Simulation summary

r²SCAN gives orthorhombic Cr3Pt5 (space group #65) a plasma frequency of 4.60 eV, a root mean square (RMS) electron velocity on the Fermi surface of 3.75 ×10⁵ m/s, an electrical resistivity times electron MFP of 9.87 ×10⁻¹⁶ Ω m², a lowest free-carrier plasma energy of 4.46 eV, a Drude plasma energy (maximum over directions) of 4.76 eV and a ρ_0λ along the best axis of 9.53 ×10⁻¹⁶ Ω m².
r2SCAN+rVV10 predicts that Ba3PBr2 (space group Fddd) has a plasma frequency of 2.85 eV, a root mean square (RMS) electron velocity on the Fermi surface of 5.59 ×10⁵ m/s, an electrical resistivity times electron MFP of 35.2 ×10⁻¹⁶ Ω m², a lowest free-carrier plasma energy of 2.74 eV, a Drude plasma energy (maximum over directions) of 2.92 eV and a ρ_0λ along the best axis of 33.2 ×10⁻¹⁶ Ω m².
r²SCAN gives tetragonal V8Sn (space group #139) a plasma frequency of 2.71 eV, a root mean square (RMS) electron velocity on the Fermi surface of 2.05 ×10⁵ m/s, an electrical resistivity times electron MFP of 15.1 ×10⁻¹⁶ Ω m², a lowest free-carrier plasma energy of 1.93 eV, a Drude plasma energy (maximum over directions) of 3.81 eV and a ρ_0λ along the best axis of 7.97 ×10⁻¹⁶ Ω m².
r2SCAN+rVV10 predicts that orthorhombic Ba3Pd4Sb4 (space group #47) has a plasma frequency of 3.09 eV, a root mean square (RMS) electron velocity on the Fermi surface of 5.65 ×10⁵ m/s, an electrical resistivity times electron MFP of 30.6 ×10⁻¹⁶ Ω m², a lowest free-carrier plasma energy of 2.84 eV, a Drude plasma energy (maximum over directions) of 3.36 eV and a ρ_0λ along the best axis of 26.5 ×10⁻¹⁶ Ω m².
r²SCAN predicts that tetragonal MgPd4Sb2 (space group #123) has a plasma frequency of 6.38 eV, a root mean square (RMS) electron velocity on the Fermi surface of 7.92 ×10⁵ m/s, an electrical resistivity times electron MFP of 9.75 ×10⁻¹⁶ Ω m², a lowest free-carrier plasma energy of 6.26 eV, a Drude plasma energy (maximum over directions) of 6.44 eV and a ρ_0λ along the best axis of 9.57 ×10⁻¹⁶ Ω m².
r²SCAN predicts that tetragonal LaPdSn3 (space group #107) has a plasma frequency of 4.15 eV, a root mean square (RMS) electron velocity on the Fermi surface of 8.39 ×10⁵ m/s, an electrical resistivity times electron MFP of 24.6 ×10⁻¹⁶ Ω m², a lowest free-carrier plasma energy of 2.45 eV, a Drude plasma energy (maximum over directions) of 4.77 eV and a ρ_0λ along the best axis of 19.2 ×10⁻¹⁶ Ω m².
r²SCAN gives cubic Sr2MgAl (space group #225) a plasma frequency of 4.12 eV, a root mean square (RMS) electron velocity on the Fermi surface of 5.57 ×10⁵ m/s and an electrical resistivity times electron MFP of 17.0 ×10⁻¹⁶ Ω m².
r²SCAN predicts that orthorhombic Zr3PtN (space group #63) has a plasma frequency of 3.43 eV, a root mean square (RMS) electron velocity on the Fermi surface of 4.04 ×10⁵ m/s, an electrical resistivity times electron MFP of 17.4 ×10⁻¹⁶ Ω m², a lowest free-carrier plasma energy of 3.09 eV, a Drude plasma energy (maximum over directions) of 3.83 eV and a ρ_0λ along the best axis of 14.6 ×10⁻¹⁶ Ω m².
r²SCAN predicts that ScHf2Fe4Ge4 (space group Immm) has a plasma frequency of 1.86 eV, a root mean square (RMS) electron velocity on the Fermi surface of 2.20 ×10⁵ m/s, an electrical resistivity times electron MFP of 33.7 ×10⁻¹⁶ Ω m², a lowest free-carrier plasma energy of 1.82 eV, a Drude plasma energy (maximum over directions) of 1.92 eV and a ρ_0λ along the best axis of 33.1 ×10⁻¹⁶ Ω m².
r²SCAN gives Pd3Pt2In4 (space group C2/m) a plasma frequency of 6.31 eV, a root mean square (RMS) electron velocity on the Fermi surface of 9.97 ×10⁵ m/s, an electrical resistivity times electron MFP of 12.7 ×10⁻¹⁶ Ω m², a lowest free-carrier plasma energy of 5.32 eV, a Drude plasma energy (maximum over directions) of 7.72 eV and a ρ_0λ along the best axis of 8.70 ×10⁻¹⁶ Ω m².
r²SCAN gives tetragonal ZnGa9Al2 (space group #123) a plasma frequency of 11.08 eV, a root mean square (RMS) electron velocity on the Fermi surface of 14.6 ×10⁵ m/s, an electrical resistivity times electron MFP of 6.13 ×10⁻¹⁶ Ω m², a lowest free-carrier plasma energy of 10.77 eV, a Drude plasma energy (maximum over directions) of 11.67 eV and a ρ_0λ along the best axis of 5.53 ×10⁻¹⁶ Ω m².
r²SCAN gives tetragonal YRh2Sn (space group #139) a plasma frequency of 4.58 eV, a root mean square (RMS) electron velocity on the Fermi surface of 6.55 ×10⁵ m/s, an electrical resistivity times electron MFP of 16.0 ×10⁻¹⁶ Ω m², a lowest free-carrier plasma energy of 2.58 eV, a Drude plasma energy (maximum over directions) of 7.06 eV and a ρ_0λ along the best axis of 7.01 ×10⁻¹⁶ Ω m².
r²SCAN predicts that trigonal Pd3Pt4Au2 (space group #156) has a plasma frequency of 6.27 eV, a root mean square (RMS) electron velocity on the Fermi surface of 4.64 ×10⁵ m/s, an electrical resistivity times electron MFP of 6.87 ×10⁻¹⁶ Ω m², a lowest free-carrier plasma energy of 4.68 eV, a Drude plasma energy (maximum over directions) of 6.93 eV and a ρ_0λ along the best axis of 5.38 ×10⁻¹⁶ Ω m².
r2SCAN+U predicts that MnCr2MoO8 (space group Cmmm) has a plasma frequency of 1.56 eV, a root mean square (RMS) electron velocity on the Fermi surface of 1.91 ×10⁵ m/s, an electrical resistivity times electron MFP of 41.8 ×10⁻¹⁶ Ω m², a lowest free-carrier plasma energy of 1.12 eV, a Drude plasma energy (maximum over directions) of 1.83 eV and a ρ_0λ along the best axis of 32.1 ×10⁻¹⁶ Ω m².
r²SCAN gives monoclinic Ni2Pt (space group #12) a plasma frequency of 4.68 eV, a root mean square (RMS) electron velocity on the Fermi surface of 3.18 ×10⁵ m/s, an electrical resistivity times electron MFP of 9.42 ×10⁻¹⁶ Ω m², a lowest free-carrier plasma energy of 4.47 eV, a Drude plasma energy (maximum over directions) of 5.06 eV and a ρ_0λ along the best axis of 8.26 ×10⁻¹⁶ Ω m².
r²SCAN predicts that cubic FeRhIrGa (space group #216) has a plasma frequency of 4.60 eV, a root mean square (RMS) electron velocity on the Fermi surface of 4.63 ×10⁵ m/s, an electrical resistivity times electron MFP of 16.0 ×10⁻¹⁶ Ω m² and a spin polarization of the current of 84 %.
r²SCAN gives monoclinic La2Mg3Pd2 (space group #12) a plasma frequency of 3.39 eV, a root mean square (RMS) electron velocity on the Fermi surface of 4.19 ×10⁵ m/s, an electrical resistivity times electron MFP of 19.4 ×10⁻¹⁶ Ω m², a lowest free-carrier plasma energy of 2.45 eV, a Drude plasma energy (maximum over directions) of 4.15 eV and a ρ_0λ along the best axis of 13.9 ×10⁻¹⁶ Ω m².
r²SCAN gives tetragonal Nb8Ni2PdSb4 (space group #121) a plasma frequency of 2.31 eV, a root mean square (RMS) electron velocity on the Fermi surface of 2.34 ×10⁵ m/s, an electrical resistivity times electron MFP of 23.0 ×10⁻¹⁶ Ω m², a lowest free-carrier plasma energy of 1.83 eV, a Drude plasma energy (maximum over directions) of 3.07 eV and a ρ_0λ along the best axis of 13.8 ×10⁻¹⁶ Ω m².
r²SCAN predicts that tetragonal Fe2MnGa (space group #139) has a plasma frequency of 6.02 eV, a root mean square (RMS) electron velocity on the Fermi surface of 4.26 ×10⁵ m/s, an electrical resistivity times electron MFP of 8.53 ×10⁻¹⁶ Ω m², a lowest free-carrier plasma energy of 5.97 eV, a Drude plasma energy (maximum over directions) of 6.04 eV and a ρ_0λ along the best axis of 8.07 ×10⁻¹⁶ Ω m².
r²SCAN gives Ti3CrCo2 (space group Cmmm) a plasma frequency of 4.21 eV, a root mean square (RMS) electron velocity on the Fermi surface of 3.47 ×10⁵ m/s, an electrical resistivity times electron MFP of 10.4 ×10⁻¹⁶ Ω m², a lowest free-carrier plasma energy of 3.85 eV, a Drude plasma energy (maximum over directions) of 4.40 eV and a ρ_0λ along the best axis of 9.48 ×10⁻¹⁶ Ω m².
r²SCAN predicts that monoclinic Sr6Pd2O (space group #14) has a plasma frequency of 1.71 eV, a root mean square (RMS) electron velocity on the Fermi surface of 3.32 ×10⁵ m/s, an electrical resistivity times electron MFP of 60.4 ×10⁻¹⁶ Ω m², a lowest free-carrier plasma energy of 1.58 eV, a Drude plasma energy (maximum over directions) of 1.89 eV and a ρ_0λ along the best axis of 50.8 ×10⁻¹⁶ Ω m².
r²SCAN predicts that Ba3Bi2CdO9 (space group P-3m1) has a plasma frequency of 1.18 eV, a root mean square (RMS) electron velocity on the Fermi surface of 2.80 ×10⁵ m/s, an electrical resistivity times electron MFP of 143 ×10⁻¹⁶ Ω m², a lowest free-carrier plasma energy of 1.13 eV, a Drude plasma energy (maximum over directions) of 1.20 eV and a ρ_0λ along the best axis of 137 ×10⁻¹⁶ Ω m².
r²SCAN gives tetragonal ScTiCoRh (space group #99) a plasma frequency of 3.24 eV, a root mean square (RMS) electron velocity on the Fermi surface of 3.72 ×10⁵ m/s, an electrical resistivity times electron MFP of 18.5 ×10⁻¹⁶ Ω m², a lowest free-carrier plasma energy of 3.11 eV, a Drude plasma energy (maximum over directions) of 3.51 eV and a ρ_0λ along the best axis of 17.4 ×10⁻¹⁶ Ω m².
r²SCAN predicts that tetragonal Ru2VGe (space group #123) has a plasma frequency of 2.07 eV, a root mean square (RMS) electron velocity on the Fermi surface of 2.58 ×10⁵ m/s, an electrical resistivity times electron MFP of 31.9 ×10⁻¹⁶ Ω m², a lowest free-carrier plasma energy of 1.92 eV, a Drude plasma energy (maximum over directions) of 2.35 eV and a ρ_0λ along the best axis of 26.5 ×10⁻¹⁶ Ω m².